DFT results

PdCu4In (F-43m), neutral H interstitial, 24-atom cell, from the pure elements by OFR2 (remark: doubtful: it includes the strain energy of another functional's geometry) → formation energy E_f 0.28 eV
trigonal Hf3S3Se2Te (P3m1, #156), neutral hafnium vacancy (V_Hf) (next to 3 S), 36-atom cell, chemical potentials of the pure elements by LDA (remark: doubtful: it includes the strain energy of another functional's geometry) → formation energy E_f 4.74 eV
Zr3CN2 (P-6m2), neutral C vacancy, 36-atom cell, from the pure elements by PET-OMat-S (machine-learned potential) → formation energy E_f 0.90 eV
W2Mo3S5Se5 (Cm), neutral Se vacancy (site 5 of 5), 30-atom cell, from the pure elements by rMS-RPBEl (remark: doubtful: it includes the strain energy of another functional's geometry) → formation energy E_f 2.33 eV